Simulation summary

Rh<sub>4</sub>NiCu<sub>5</sub> (P3m1) (-1% biaxial strain in the (0001) plane) was studied in PBEsol (remark: doubtful), where its mean density of states in a window of roughly ±0.2 eV centred on E<sub>F</sub> equals 0.995 states/eV per atom.

Within WC, RhFe<sub>7</sub> (Fm-3m) (on the lattice of RhNi7) is found to have a mean density of states in a window of roughly ±0.2 eV centred on E<sub>F</sub> of 1.613 states/eV per atom, a spin polarization P close to the Fermi level of 21.50 % and a largest on-site spin moment of 1.250 Bohr magnetons.